Compound & System & Functional & Result \\
\hline
third intermediate in the aqueous cleavage of the Si-Ge bond of SiH2(GeH3)-GeH3 (a cluster model of SiGe) by F⁻ & 3 further explicit waters, etchant at 1 mol/L, associative path; at this point: with the bond broken and a new group on the center & ωB97M-V/SMD//B3LYP-D4 & intrinsic atomic orbital charge on the central Si 0.94 e; intrinsic atomic orbital charge on the leaving Ge -0.40 e \\
the second transition state in the aqueous cleavage of the Si-Ge bond of Si(SiH3)2(OH)-GeH3 (a cluster model of SiGe) by OH⁻ & 3 further explicit waters, etchant at 1 mol/L, direct path with no adduct; at this point: H transfer & ωB97M-V/SMD//B3LYP-D4 & intrinsic atomic orbital charge on the central Si 1.08 e; intrinsic atomic orbital charge on the leaving Ge -0.07 e \\
the third transition state in the aqueous cleavage of the Si-Si bond of SiH3-SiH3 (a cluster model of silicon) by OH⁻ & 3 further explicit waters, etchant at 1 mol/L, associative path; at this point: H transfer & ωB97M-V/SMD//B3LYP-D4 & intrinsic atomic orbital charge on the central Si 1.01 e; intrinsic atomic orbital charge on the leaving Si -0.09 e \\
second intermediate in the aqueous cleavage of the Si-Si bond of SiH2(OH)-Si(OH)3 (a cluster model of silicon) by water & 3 further explicit waters, in pure water, associative path; at this point: with the bond broken and a new group on the center & ωB97M-V/SMD//B3LYP-D4 & intrinsic atomic orbital charge on the central Si 1.38 e; intrinsic atomic orbital charge on the leaving Si 0.85 e \\
third transition state in the aqueous cleavage of the Si-Si bond of Si(OH)-Si under the dimer of a nine-atom cage cut from Si(100) and capped with H (a cluster model of silicon) by HF & 3 further explicit waters, etchant at 1 mol/L, associative path; at this point: 2 H transfers & ωB97M-V/SMD//B3LYP-D4 & intrinsic atomic orbital charge on the central Si 1.16 e; intrinsic atomic orbital charge on the leaving Si -0.14 e \\
the second intermediate in the aqueous cleavage of the Si-Si bond of SiH(OH)-Si on an edge of a ten-atom cage cut from silicon and capped with H, as on a (100) face (a cluster model of silicon) by HF & 3 further explicit waters, etchant at 1 mol/L, associative path; at this point: with the bond broken and a new group on the center & ωB97M-V/SMD//B3LYP-D4 & intrinsic atomic orbital charge on the central Si 1.30 e; intrinsic atomic orbital charge on the leaving Si -0.38 e; Si-F Wiberg bond order (new bond) 0.60 \\
the third transition state in the aqueous cleavage of the Si-Si bond of SiF-Si under the dimer of a nine-atom cage cut from Si(100) and capped with H (a cluster model of silicon) by OH⁻ & 3 further explicit waters, etchant at 1 mol/L, associative path; at this point: H transfer & ωB97M-V/SMD//B3LYP-D4 & intrinsic atomic orbital charge on the central Si 1.16 e; intrinsic atomic orbital charge on the leaving Si -0.14 e \\
the third transition state in the aqueous cleavage of the Si-Si bond of SiH(OSiH3)(SiH3)-SiH3 (a cluster model of silicon's native oxide) by HF2⁻ & 3 further explicit waters, etchant at 1 mol/L, associative path; at this point: 2 H transfers & ωB97M-V/SMD//B3LYP-D4 & intrinsic atomic orbital charge on the central Si 1.27 e; intrinsic atomic orbital charge on the leaving Si -0.16 e \\
fourth transition state in the aqueous cleavage of the Si-Si bond of SiH(OSiH3)(SiH3)-SiH3 (a cluster model of silicon's native oxide) by F⁻ & 3 further explicit waters, etchant at 1 mol/L, associative path; at this point: H transfer & ωB97M-V/SMD//B3LYP-D4 & intrinsic atomic orbital charge on the central Si 1.26 e; intrinsic atomic orbital charge on the leaving Si -0.07 e \\
second intermediate in the aqueous cleavage of the Si-Si bond of SiF-Si across the dimer of a nine-atom cage cut from Si(100) and capped with H (a cluster model of silicon) by F⁻ & 3 further explicit waters, etchant at 1 mol/L, associative path; at this point: with the bond broken and a new group on the center & ωB97M-V/SMD//B3LYP-D4 & intrinsic atomic orbital charge on the central Si 1.16 e; intrinsic atomic orbital charge on the leaving Si -0.42 e \\
the third transition state in the aqueous cleavage of the Si-Si bond of SiH2(OH)-Si(SiH3)2GeH3 (a cluster model of SiGe) by OH⁻ & 3 further explicit waters, etchant at 1 mol/L, associative path; at this point: H transfer & ωB97M-V/SMD//B3LYP-D4 & intrinsic atomic orbital charge on the central Si 1.35 e; intrinsic atomic orbital charge on the leaving Si -0.26 e \\
the third transition state in the aqueous cleavage of the Si-Si bond of Si(OSiH3)3-SiH3 (a cluster model of silicon under its native oxide) by F⁻ & 3 further explicit waters, etchant at 1 mol/L, associative path; at this point: H transfer & ωB97M-V/SMD//B3LYP-D4 & intrinsic atomic orbital charge on the central Si 2.00 e; intrinsic atomic orbital charge on the leaving Si 0.06 e \\
second transition state in the aqueous cleavage of the Si-N bond of Si(NHSiH3)2F-NHSiH3 (a cluster model of silicon nitride) by H3PO4 with H3O⁺ & 3 further explicit waters, etchant at 1 mol/L, its parts already together, associative path; at this point: Si-N breaks & ωB97M-V/SMD//B3LYP-D4 & intrinsic atomic orbital charge on the central Si 1.90 e; intrinsic atomic orbital charge on the leaving N -1.03 e \\
second intermediate in the aqueous cleavage of the Si-H bond of Si(GeH3)2(OH)-H (a cluster model of SiGe) by OH⁻ & 3 further explicit waters, etchant at 1 mol/L, associative path; at this point: with the bond broken and a new group on the center & ωB97M-V/SMD//B3LYP-D4 & intrinsic atomic orbital charge on the central Si 1.13 e; intrinsic atomic orbital charge on the leaving H -0.53 e \\
third intermediate in the aqueous cleavage of the Si-Si bond of Si(SiH3)F2-SiH3 (a cluster model of silicon) by HF2⁻ & 3 further explicit waters, etchant at 1 mol/L, associative path; at this point: with the bond broken and a new group on the center & ωB97M-V/SMD//B3LYP-D4 & intrinsic atomic orbital charge on the central Si 1.68 e; intrinsic atomic orbital charge on the leaving Si -0.27 e \\
fourth transition state in the aqueous cleavage of the Si-Si bond of SiHF2-SiH3 (a cluster model of silicon) by F⁻ & 3 further explicit waters, etchant at 1 mol/L, associative path; at this point: 2 H transfers & ωB97M-V/SMD//B3LYP-D4 & intrinsic atomic orbital charge on the central Si 1.79 e; intrinsic atomic orbital charge on the leaving Si -0.22 e \\
intermediate 2 of the SiH(OH)2-GeH3 + OH⁻ reaction in water (Si–Ge scission, cluster model of SiGe) & 3 further explicit waters, etchant at 1 mol/L, associative path; at this point: with the bond broken and a new group on the center & ωB97M-V/SMD//B3LYP-D4 & intrinsic atomic orbital charge on the central Si 1.67 e; intrinsic atomic orbital charge on the leaving Ge -0.38 e \\
second intermediate in the aqueous cleavage of the Si-P bond of SiH2(OH)-PH2 (a cluster model of phosphorus-doped silicon) by OH⁻ & 3 further explicit waters, etchant at 1 mol/L, associative path; at this point: with the bond broken and a new group on the center & ωB97M-V/SMD//B3LYP-D4 & intrinsic atomic orbital charge on the central Si 1.37 e; intrinsic atomic orbital charge on the leaving P -0.63 e \\
the second intermediate in the aqueous cleavage of the Si-Si bond of Si(SiH3)2(OH)-SiH3 (a cluster model of silicon) by HF2⁻ & 1 further explicit water, etchant at 1 mol/L, associative path; at this point: with the bond broken and a new group on the center & ωB97M-V/SMD//B3LYP-D4 & intrinsic atomic orbital charge on the central Si 1.10 e; intrinsic atomic orbital charge on the leaving Si -0.18 e; Si-F Wiberg bond order (new bond) 0.58 \\
third transition state in the aqueous cleavage of the Si-Si bond of Si(SiH3)2F-SiH3 (a cluster model of silicon) by F⁻ & 3 further explicit waters, etchant at 1 mol/L, associative path; at this point: Si-O forms and H transfer & ωB97M-V/SMD//B3LYP-D4 & intrinsic atomic orbital charge on the central Si 1.14 e; intrinsic atomic orbital charge on the leaving Si -0.14 e; Si-O Wiberg bond order (forming bond) 0.28 \\
intermediate in the aqueous cleavage of the Si-Si bond of SiH2(OH)-SiH2PH2 (a cluster model of phosphorus-doped silicon) by water & 3 further explicit waters, in pure water, direct path with no adduct; at this point: with the bond broken and a new group on the center & ωB97M-V/SMD//B3LYP-D4 & intrinsic atomic orbital charge on the central Si 1.37 e; intrinsic atomic orbital charge on the leaving Si -0.17 e \\
second transition state in the aqueous cleavage of the Si-Si bond of SiH2(OH)-Si(GeH3)3 (a cluster model of SiGe) by water & 3 further explicit waters, in pure water, direct path with no adduct; at this point: H transfer & ωB97M-V/SMD//B3LYP-D4 & intrinsic atomic orbital charge on the central Si 1.39 e; intrinsic atomic orbital charge on the leaving Si -0.25 e \\
the second intermediate in the aqueous cleavage of the Si-Sb bond of SiH2(OH)-SbH2 (a cluster model of antimony-doped silicon) by HF2⁻ & 3 further explicit waters, etchant at 1 mol/L, associative path; at this point: with the bond broken and a new group on the center & ωB97M-V/SMD//B3LYP-D4 & intrinsic atomic orbital charge on the central Si 1.44 e; intrinsic atomic orbital charge on the leaving Sb -0.55 e; Si-F Wiberg bond order (new bond) 0.60 \\
the second intermediate in the aqueous cleavage of the Si-Si bond of Si(GeH3)(SiH3)(OH)-SiH3 (a cluster model of SiGe) by F⁻ & 3 further explicit waters, etchant at 1 mol/L, associative path; at this point: with the bond broken and a new group on the center & ωB97M-V/SMD//B3LYP-D4 & intrinsic atomic orbital charge on the central Si 1.13 e; intrinsic atomic orbital charge on the leaving Si -0.23 e; Si-F Wiberg bond order (new bond) 0.58 \\
the second intermediate in the aqueous cleavage of the Si-Si bond of Si(SiH3)(SnH3)(OH)-SiH3 (a cluster model of SiGeSn) by F⁻ & 3 further explicit waters, etchant at 1 mol/L, associative path; at this point: with the bond broken and a new group on the center & ωB97M-V/SMD//B3LYP-D4 & intrinsic atomic orbital charge on the central Si 1.03 e; intrinsic atomic orbital charge on the leaving Si -0.23 e; Si-F Wiberg bond order (new bond) 0.58 \\
intermediate 2 of the Si(GeH3)(OH)2-GeH3 + NH2O⁻ reaction in water (Si–Ge scission, cluster model of SiGe) & 3 further explicit waters, etchant at 1 mol/L, associative path; at this point: with the bond broken and a new group on the center & ωB97M-V/SMD//B3LYP-D4 & intrinsic atomic orbital charge on the central Si 1.54 e; intrinsic atomic orbital charge on the leaving Ge -0.38 e \\
third intermediate in the aqueous cleavage of the Si-C bond of Si(OH)3-CH2SiH3 (a cluster model of SiC or SiCO) by acid hydrolysis with H3O⁺ & 3 further explicit waters, etchant at 1 mol/L, dissociative path; at this point: with the bond broken and nothing in its place & ωB97M-V/SMD//B3LYP-D4 & intrinsic atomic orbital charge on the central Si 1.92 e; intrinsic atomic orbital charge on the leaving C -0.89 e \\
the third transition state in the aqueous cleavage of the Si-Ge bond of Si(GeH3)F2-GeH3 (a cluster model of SiGe) by HF & 3 further explicit waters, etchant at 1 mol/L, associative path; at this point: 2 H transfers & ωB97M-V/SMD//B3LYP-D4 & intrinsic atomic orbital charge on the central Si 1.69 e; intrinsic atomic orbital charge on the leaving Ge -0.35 e \\
fifth transition state in the aqueous cleavage of the Si-Si bond of Si(OH)F2-SiH3 (a cluster model of silicon) by HF2⁻ & 3 further explicit waters, etchant at 1 mol/L, associative path; at this point: 2 H transfers & ωB97M-V/SMD//B3LYP-D4 & intrinsic atomic orbital charge on the central Si 2.05 e; intrinsic atomic orbital charge on the leaving Si -0.19 e \\
third transition state in the aqueous cleavage of the Si-Si bond of SiH2(SiH3)-SiH3 (a cluster model of silicon) by water (helped by ethylenediamine) & 3 further explicit waters, etchant at 1 mol/L, associative path; at this point: H transfer & ωB97M-V/SMD//B3LYP-D4 & intrinsic atomic orbital charge on the central Si 0.86 e; intrinsic atomic orbital charge on the leaving Si -0.32 e \\
the second intermediate in the aqueous cleavage of the Si-H bond of SiH(SiH3)2-H (a cluster model of silicon) by OH⁻ & 2 further explicit waters, etchant at 1 mol/L, associative path; at this point: with the bond broken and a new group on the center & ωB97M-V/SMD//B3LYP-D4 & intrinsic atomic orbital charge on the central Si 0.70 e; intrinsic atomic orbital charge on the leaving H -0.51 e; Si-O Wiberg bond order (new bond) 0.79 \\
third transition state in the aqueous cleavage of the Si-Si bond of SiH2(OH)-SiH2SiH3 (a cluster model of silicon) by HF2⁻ & 3 further explicit waters, etchant at 1 mol/L, associative path; at this point: 2 H transfers & ωB97M-V/SMD//B3LYP-D4 & intrinsic atomic orbital charge on the central Si 1.45 e; intrinsic atomic orbital charge on the leaving Si -0.19 e \\